{"compound": "NdAlO3", "space_group": "R-3c", "method": "r²SCAN", "remark": "4f moments left out", "magnetic moment [Bohr magnetons per atom]": 0.00}
{"compound": "SnXe7I8F56", "space_group": "C2/m, no. 12", "method": "r2SCAN+rVV10", "magnetic moment [Bohr magnetons per atom]": 0.00}
{"compound": "AlCo2Pr2", "space_group": "Immm, no. 71", "method": "PBEsol", "remark": "4f moments left out", "magnetic moment [Bohr magnetons per atom]": 0.00}
{"compound": "BiLa3O6", "space_group": "Cmcm, no. 63", "method": "r²SCAN", "magnetic moment [Bohr magnetons per atom]": 0.00}